Computed values

Formula & Space group & System & Functional & Remark & Result \\
\hline
ordered Mg$_{0.5}$Zn$_{1.5}$La & #123 & sheared by +1.5% between the [110] and [001] axes & SevenNet-0 (machine-learned potential) & - & strain energy per atom 0.288 meV/atom; shearing stress 0.233 GPa \\
TiCu6Al & Pmm2 & - & r2SCAN-L & - & cell volume per atom 12.5 Å³ per atom \\
ordered ScSe$_{0.2}$S$_{0.8}$ & #71 & - & PBEsol & without LO-TO splitting & ω$_{max}$(Γ) 332 cm-1 \\
C$_{18}$H$_{4}$Cl$_{4}$N$_{4}$S$_{4}$ & #2 & - & GAM & doubtful: it includes the strain energy of another functional's geometry & heat of formation -0.01 eV atom⁻¹ \\
SiNH$_{6}$F & #160 & - & HSE06+D3 & - & theoretical energy band gap 6.64 eV \\
PdCu$_{2}$Al$_{3}$ & #123 & - & HSE12 & - & theoretical energy band gap 0.00 eV \\
BaIr2Ga5 & Immm & on the lattice of BaNi2Ga5 & PBEsol & - & bulk modulus B 118 GPa \\
MnZn$_{7}$ & #166 & - & PBEsol & - & lattice parameter a 5.348 Å; cell parameter along the c axis 13.09 Å; density 7.879 g/cm3; mean nearest-neighbour (NN) spacing 2.672 Å \\
Nb$_{3}$W & #71 & - & HSE06 & - & theoretical energy band gap 0.00 eV \\
Cu$_{3}$AgGa$_{2}$Al$_{2}$Te$_{8}$ & #5 & +1.6% (001) biaxial strain & r²SCAN & - & strain energy per atom 4.442 meV/atom; ⟨σ$_{∥}$⟩ (tension positive) 1.574 GPa \\
PdGa$_{2}$F$_{8}$ & #12 & - & rev-vdW-DF2 & - & density 4.938 g/cm3; mean nearest-neighbour (NN) spacing 1.881 Å; lattice parameter a 11.36 Å; conventional unit cell angle β 113.2 deg; average Ga-site bond length (4 nearest neighbors) 1.915 Å \\
Rb$_{2}$CaMgSb$_{2}$ & #115 & - & PET-MAD-S 1.6 (machine-learned potential) & without LO-TO splitting & ω$_{max}$(Γ) 222 cm-1 \\
Sn$_{6}$C$_{5}$Si$_{5}$ & #156 & - & HSE06 & - & electronic DOS in a window of about ±0.4 eV centered on the Fermi energy 0.132 states/eV per atom \\
La$_{2}$InO$_{2}$ & #139 & - & r²SCAN & - & cell volume per atom 24.5 Å³ per atom \\
Pd$_{5}$Cu$_{4}$ & #139 & +2% (100) biaxial strain & PBEsol & - & cell volume per atom 13.5 Å³ per atom \\
GaAl$_{3}$BP$_{5}$ & #160 & - & PET-MAD-S 1.6 (machine-learned potential) & - & cell volume per atom 18.7 Å³ per atom \\